transition-state theory on optB88-vdW//r2SCAN+rVV10 predicts that MoO2Cl2 adsorbed on a full inhibitor layer of aniline (bound by aniline → C6H6N* + H*; 1.7 per nm²), less one molecule per cell, on bare a-HfO2 (1.19 nm² supercell, gas pressure 10 Pa) (remark: not checked against measurements; one patch of a glass that a learned potential made; the reference layer relaxed to a lower form; with estimated vibrations) has a base-10 logarithm of the equilibrium fractional coverage of the intact adsorbate at 400 °C, without reactions of -0.2.

transition-state theory on HSE06-D3(BJ)//r2SCAN+rVV10 gives H2 adsorbed on methylated amorphous SiO2 (a model of SiOCH), with 2.8 Si-CH3 and 1.4 OH per nm², carrying the product of O-H* + Mo(PhEt)2 → O-Mo(PhEt)(PhEt·H)* (1.45 nm² cell, gas at 10 Pa) (remark: not checked against measurements; one patch of a glass that a learned potential made; the precursor's own reaction is doubtful; the slab may have a lower form) a base-10 logarithm of the equilibrium fractional coverage of the intact adsorbate at 250 °C, without reactions of -7.7.

transition-state theory on optB88-vdW//r2SCAN+rVV10 gives MoCl5 adsorbed on a full inhibitor layer of (3-aminopropyl)triethoxysilane (bound by APTES → SiC7H18NO2* + C2H5O*; 1.3 per nm²) on bare W(110) surface (1.48 nm² supercell, gas pressure 10 Pa) (remark: not checked against measurements; the adsorbed precursor is ionized, so this holds only at about one per cell; the reference layer relaxed to a lower form; with estimated vibrations) a base-10 logarithm of the equilibrium fractional coverage of the intact adsorbate at 400 °C, without reactions of 0.0.

transition-state theory on r2SCAN+rVV10 predicts that TiBr4 adsorbed on a full inhibitor layer of butanethiol (bound by BuSH → C4H9S* + ½ H2; 5.6 per nm²), less one molecule per cell, on TiN(100) (clean surface) (1.78 nm² supercell, gas pressure 10 Pa) (remark: not checked against measurements; the reference layer relaxed to a lower form; with estimated vibrations) has a base-10 logarithm of the equilibrium fractional coverage of the intact adsorbate at 400 °C, without reactions of -10.2.

transition-state theory on r2SCAN+rVV10 gives HfCl4 adsorbed on a full inhibitor layer of 1,2-ethanedithiol (bound by ethanedithiol → C2H5S2* + ½ H2; 6.1 per nm²), less one molecule per cell, on bare Cu(111) (1.48 nm² cell, gas at 10 Pa) (remark: not checked against measurements; the reference layer relaxed to a lower form; with estimated vibrations) a base-10 logarithm of the equilibrium fractional coverage of the intact adsorbate at 250 °C, without reactions of -1.3.